First-principles data

Ta2CoPt2CuAl2 (P-4m2) | DFT (r2SCAN) | volume: 14.9 Å³ per atom